| Formula | Symmetry | Case | Theory | Result |
|---|---|---|---|---|
| Zr$_6$BI$_{12}$ | R$\bar{3}$ | neutral Zr on the I site (3-fold site), supercell size: 38 atoms | HISS | D(E) averaged from about 0.4 eV below to about 0.4 eV above E$_F$ 0.148 states/eV per atom |
| HfNi$_2$Si$_2$ | I4/mmm | Li incorporated on the Si sublattice, 25% Li substitution | rMS-RPBEl | D(E) averaged from about 0.4 eV below to about 0.4 eV above E$_F$ 0.630 states/eV per atom |
| Cu$_2$SiTe$_3$ | Cc | As incorporated on the Te sublattice (site 3 of 3), 1/18 substitution | GGA-PBEsol | substitutional energy 0.37 eV |
| γ-TiAl | P4/mmm | Na substituting for Ti, 1 in 16 | HSE | D(E) averaged from about 0.4 eV below to about 0.4 eV above E$_F$ 0.585 states/eV per atom |